Nb (columbium) (Im-3m), interstitial Si (Si(i)) diffusion / RPBE on r2SCAN geometries (remark: not checked against measurements) / solution energy at the highest saddle point, relative to bulk Si: 1.79 eV
Ta (Im-3m), Ni migration by the interstitial mechanism / optB86b-vdW on r2SCAN geometries (remark: not checked against measurements) / solution energy at the highest saddle point, relative to bulk Ni: 2.68 eV
MoSi2 (I4/mmm), Sn migration by the interstitial mechanism / optB86b-vdW on r2SCAN geometries (remark: not checked against measurements; may not be converged with the cell's size; a lower, disordered structure isn't counted) / solution energy at the highest saddle point, relative to bulk Sn: 9.31 eV
Ti (P63/mmc), Ag migration by the interstitial mechanism / PBEsol on r2SCAN geometries (remark: not checked against measurements) / solution energy at the highest saddle point, relative to bulk Ag: 3.21 eV / energy cost of the true interstitial over the most stable form, where it replaces a host atom on its site: 0.53 eV
Hf (hafnium metal) (P6_3/mmc), interstitial Cu (Cu(i)) diffusion / PBEsol on r2SCAN geometries (remark: not checked against measurements; a lower path may be missing) / solution energy at the highest saddle point, relative to bulk Cu: 2.61 eV
TiB2 (P6/mmm), W migration by the interstitial mechanism / PBEsol on r2SCAN geometries (remark: not checked against measurements; may not be converged with the cell's size) / solution energy at the highest saddle point, relative to bulk W: 14.78 eV
WSi2 (tungsten silicide) (I4/mmm), interstitial Au (Au(i)) diffusion / RPBE on r2SCAN geometries (remark: not checked against measurements; may not be converged with the cell's size) / solution energy at the highest saddle point, relative to bulk Au: 7.63 eV
ZrB2 (zirconium boride) (P6/mmm), interstitial Al (Al(i)) diffusion / optB86b-vdW on r2SCAN geometries (remark: not checked against measurements; may not be converged with the cell's size; a lower path may be missing) / solution energy at the highest saddle point, relative to bulk Al: 12.02 eV